Task: estimate the PBEsol ΔSCF on r²SCAN geometries result for a Ni interstitial in α-Al2O3 (charge 0, atom: Al with 5 O at 1.77 to 2.05 Å and 1 Ni at 2.15 Å, 2.2 Å from the defect) (remark: such values missed their lab check, which had only other elements).
Answer: Al 2p core-level shift relative to the perfect crystal -0.48 eV

Task: estimate the r²SCAN ΔSCF result for a native Al interstitial in w-AlN (charge +1, atom: Al with 3 N at 1.82 to 1.91 Å and 6 Al at 2.36 to 2.49 Å, part of the defect) (remark: such values missed their lab check, which had only other elements).
Answer: Al 2p core-level shift relative to the perfect crystal -0.69 eV, initial-state component of the aluminum 2p XPS chemical shift, referenced to the defect-free host -0.29 eV and core-hole screening component of the aluminum 2p XPS chemical shift vs. the defect-free crystal -0.40 eV